Calculated properties

In-Ga-Zn oxide (amorphous, 4:1:1 metal atomic ratio), nearest metal to an H on metal at an O vacancy holding two H (charge +2) by r²SCAN (remark: such values missed their lab check, which had only other elements; a learned potential made the glass; some sites aren't minima in HSE06; some sites include a lasting rearrangement of the glass) → ¹¹⁵In NMR quadrupolar coupling magnitude abs(C_Q), averaged over 6 In sites 179 MHz, lowest absolute value of C_Q(¹¹⁵In) across 6 sites occupied by indium 102 MHz, ¹¹⁵In nuclear quadrupole coupling constant C_Q (absolute value, maximum over 6 indium sites) 285 MHz, variability (1 SD) in the magnitude of the ¹¹⁵In QCC (C_Q) across 6 In-occupied sites 87 MHz, mean abs(C_Q) of ¹¹⁵In over 3 sites coordinated by 4 O and 1 H 252 MHz, mean abs(C_Q) of ¹¹⁵In over 3 sites coordinated by 5 O and 1 H 106 MHz
In-Ga-Zn oxide (amorphous, 1:3:6 metal atomic ratio), metal atom (of those within 4 Å) whose 1s level changes most at an O vacancy (charge +2) by r²SCAN (remark: such values missed their lab check, which had only other elements; a learned potential made the glass; most sites include a lasting rearrangement of the glass) → ¹¹⁵In NMR quadrupolar coupling magnitude abs(C_Q), averaged over 6 In sites 245 MHz, lowest absolute value of C_Q(¹¹⁵In) across 6 sites occupied by indium 125 MHz, ¹¹⁵In nuclear quadrupole coupling constant C_Q (absolute value, maximum over 6 indium sites) 310 MHz, variability (1 SD) in the magnitude of the ¹¹⁵In QCC (C_Q) across 6 In-occupied sites 65 MHz
amorphous InGaZnO4 (cooled at 3 K/ps), metal with a share of the trapped electrons at interstitial H (charge -1; with two electrons trapped on metals) by HSE06 on r2SCAN geometries (remark: such values missed their lab check, which had only other elements; a learned potential made the glass; most sites may ionize in a larger cell; some sites aren't minima in HSE06; most sites include a lasting rearrangement of the glass; most sites are probably less stable than at charge +1) → ¹¹⁵In NMR quadrupolar coupling magnitude abs(C_Q), averaged over 33 In sites 316 MHz, lowest absolute value of C_Q(¹¹⁵In) across 33 sites occupied by indium 112 MHz, ¹¹⁵In nuclear quadrupole coupling constant C_Q (absolute value, maximum over 33 indium sites) 526 MHz, variability (1 SD) in the magnitude of the ¹¹⁵In QCC (C_Q) across 33 In-occupied sites 98 MHz, ¹¹⁵In C_Q magnitude (mean of the 8 sites with 3 O neighbors) 318 MHz, ¹¹⁵In C_Q magnitude (mean of the 18 sites with 4 O neighbors) 346 MHz
amorphous In-Ga oxide (In:Ga = 1:5), metal with a share of the trapped electrons at an O vacancy holding one H (charge -1; with two electrons trapped on metals) by LAK on r2SCAN geometries (remark: such values missed their lab check, which had only other elements; a learned potential made the glass; some sites may ionize in a larger cell; some sites include a lasting rearrangement of the glass; most sites are probably less stable than at charge +1) → ¹¹⁵In NMR quadrupolar coupling magnitude abs(C_Q), averaged over 13 In sites 322 MHz, lowest absolute value of C_Q(¹¹⁵In) across 13 sites occupied by indium 128 MHz, ¹¹⁵In nuclear quadrupole coupling constant C_Q (absolute value, maximum over 13 indium sites) 469 MHz, variability (1 SD) in the magnitude of the ¹¹⁵In QCC (C_Q) across 13 In-occupied sites 82 MHz
In-Ga-Zn oxide (amorphous, 1:1:2 metal atomic ratio), metal with a share of the trapped electrons at an O vacancy holding one H (charge -1; with two electrons trapped on metals) by r²SCAN (remark: such values missed their lab check, which had only other elements; a learned potential made the glass; some sites may ionize in a larger cell; some sites include a lasting rearrangement of the glass; most sites are probably less stable than at charge +1) → ¹¹⁵In NMR quadrupolar coupling magnitude abs(C_Q), averaged over 23 In sites 296 MHz, lowest absolute value of C_Q(¹¹⁵In) across 23 sites occupied by indium 135 MHz, ¹¹⁵In nuclear quadrupole coupling constant C_Q (absolute value, maximum over 23 indium sites) 459 MHz, variability (1 SD) in the magnitude of the ¹¹⁵In QCC (C_Q) across 23 In-occupied sites 97 MHz, ¹¹⁵In C_Q magnitude (mean of the 7 sites with 3 O neighbors) 364 MHz, ¹¹⁵In C_Q magnitude (mean of the 12 sites with 4 O neighbors) 295 MHz